First-principles data

1. germanium (space group Fd-3m), Pt interstitial at the (111) intrinsic stacking fault, defect charge of 0: HSE06 on r2SCAN geometries (VASP) (remark: not checked against measurements) ΔE_seg, most favourable site in the fault, negative values favouring segregation -0.313 eV
2. Si–N bond cleavage in the silicon nitride cluster model Si(NHSiH3)2(OH)-NHSiH3 by F⁻ with NH4⁺ in aqueous solution, explicit solvation by 3 extra waters, 1 molar etchant in preassociated form, associative channel: B3LYP-D4/C-PCM (remark: this method missed its lab check; a lower path may exist; ωB97M-V's Si-N barriers are far below those from measured etch rates) Gibbs free energy at 25 °C of the upper point relative to the lower point (points taken from the ωB97M-V barrier) 91.3 kJ/mol
3. the gas-phase ligand exchange WF6 + AlCl3 → WClF5 + AlCl2F: PBE0-D3(BJ)//ωB97X-D3(BJ) (remark: not checked against measurements) enthalpy change of the reaction at 298 K 14.3 kJ/mol
4. a-InGaZnO (In:Ga:Zn = 5:1:3), O atom (bonded to 2 In and 1 Zn; to 3 In and 1 Zn without the defect; 2.76 Å from the defect) at an O vacancy (charge +2; the missing O was bonded to 3 In; nearest metals In at 2.3 Å, In at 2.6 Å, In at 2.6 Å, Zn at 2.9 Å and In at 2.9 Å): r2SCAN (remark: not checked against measurements; a learned potential made the glass; without the cell's charged background, about 0.2 eV higher per unit of positive charge; with the core hole its sign may differ) O 1s binding energy shift in the initial-state approximation, relative to the O mean in the pristine film 0.14 eV, O 1s binding energy shift in the initial-state approximation, relative to the same atom without the defect 0.37 eV
5. gas-phase dissociation VEtCl3⁻ → VEtCl2⁻ (rearranged) + Cl: ωB97M-V//ωB97X-D3(BJ) (remark: not checked against measurements) fragmentation energy at 0 K 4.54 eV
6. Sn at the coincidence interface of Cu(111) with Ti-terminated TiN(111), substituting for Cu 1.1 Å from the interface plane, one solute atom per 0.66 nm², matched at 4:3 surface cells, rotated by 30°, TiN strained by -2.4% and -2.4%: r2SCAN (remark: not checked against measurements; an idealized interface, with no sites tried inside the TiN) E_seg vs. substitutional solute in bulk Cu (E_seg < 0: segregation favored) -0.36 eV
7. tungsten substituted for aluminum at the (112)[1-10] symmetrical tilt grain boundary in theta-CuAl2, solute coverage of one atom per 0.83 nm²: r2SCAN (remark: not checked against measurements; the fracture surfaces are metastable) Δ(2γ_int) per solute atom in the Rice-Wang model, solute at its most stable site on either fracture surface (negative = embrittling) 0.17 eV, segregation-induced change in ideal work of fracture per unit area, solute at its most stable site on either fracture surface 0.03 J m-2, free-surface segregation energy ΔE_seg^FS in CuAl2, relative to the solute on a substitutional bulk site, for the most stable site on either fracture surface (negative = segregation favored) -0.48 eV
8. Cu_4 on clean MgO(100), no reaction with the surface: rev-vdW-DF2 (remark: the same calculation in r2SCAN+rVV10 missed its lab check; the flat form isn't level) energy of the heaped or upright form less the flat-lying form -0.16 eV
9. atomic Ti overlayer on the N-Ti co-terminated (100) face of TiN, simulation cell of 1.07 nm² in the surface plane: r2SCAN+rVV10//rev-vdW-DF2 (remark: not checked against measurements; lies above a mixture of thinner and denser layers in rev-vdW-DF2; may include the slab's own magnetism; the program warned about an electronic state) mean energy of formation per adsorbate from Ti(s) at 7.5 per nm² 0.45 eV, mean energy of formation per adsorbate from Ti(s) at 13.0 per nm² 0.14 eV
10. pyridine adsorbed on α-cristobalite SiO2(101) with 4.9 Si-CH3 per nm², non-dissociative adsorption, θ = 0.61 nm⁻²: HSE06-D3//r2SCAN+rVV10 (remark: not checked against measurements) energy of adsorption, negative when adsorption is favorable -0.40 eV
11. antiparallel-stacked HfSe2 bilayer (interlayer sliding, AbC AcB → AbC BaC), strain: -4% biaxial, stacking order: bottom → top, anions: uppercase: rev-vdW-DF2 (remark: the same calculation in r2SCAN+rVV10 missed its lab check; rough, as the gap is nearly or fully closed; sensitive to the choice of valence shells) width of a shear domain wall in the Frenkel–Kontorova model 4.35 nm
12. gas-phase dissociative ionization e⁻ + Ti(SiH3)(OMe)3 → Ti(OMe)3⁺ + SiH3 + 2 e⁻: r2SCAN-D4//ωB97X-D3(BJ) (remark: not checked against measurements) 0 K thermochemical limit for the reaction 8.50 eV
13. reaction NHCl2(g) + e⁻ → NHCl⁺(g) + Cl(g) + 2e⁻: r2SCAN-D4//ωB97X-D3(BJ) (remark: not checked against measurements; a ground state's spin is unsure) 0 K thermochemical limit for the reaction 12.23 eV
14. InGaZnO4 (amorphous, 6.9 surface OH per nm²), In atom (bonded to 3 C, and to O of the surface) of intact adsorbed InEt3, adsorption density 0.86 nm⁻²: HSE06 ΔSCF on r2SCAN+rVV10 geometries (remark: not checked against measurements; one small patch, and a learned potential made the glass; the surface is metastable, as it has a lower form) core-level In 3d5/2 binding-energy shift (relative to In bonded to 3 C in gaseous InEt3) -1.73 eV
15. electron-impact polar dissociation of SbS gas to S⁻ + Sb⁺: CCSD(T)//ωB97X-D3(BJ) (remark: not checked against measurements; an atom's spin-orbit lowering may be too small) 0 K thermochemical limit for the reaction 10.15 eV
16. (110) boundary between ferroelectric domains with polarizations 180° apart in tetragonal PbTiO3, at -2% biaxial strain perpendicular to the polar axis: r2SCAN+rVV10 (remark: this method missed its lab check) wall thickness 2ξ for a tanh profile 2.4 Å